ordered InP0.25As0.75 [Pmm2, orthorhombic] by GGA-PBE → unit cell dimension a 4.336 Å, unit-cell parameter b 8.685 Å, c lattice constant 6.124 Å
GaAlSeS [P3m1, trigonal], Zn_Ga center (next to 1 Ga and 3 S), site fraction 1/8 by PBE+D3(BJ) → unit cell dimension a 3.687 Å, c lattice constant 15.54 Å, mean distance between the dopant and its 4 nearest neighbours 2.366 Å, per-atom volume change ΔV/V0 -1.340 %
W2SSe2Te [P3m1], Br substituting for Se (site 3 of 4), 25% Br by rev-vdW-DF2 → unit cell dimension a 3.319 Å, c lattice constant 26.77 Å, mean distance between the dopant and its 3 nearest neighbours 2.729 Å, per-atom volume change ΔV/V0 1.186 %
In3GaN3As [Pm, monoclinic] by r²SCAN → unit cell dimension a 6.101 Å, unit-cell parameter b 3.573 Å, c lattice constant 6.303 Å, conventional unit cell angle β 90.29 degrees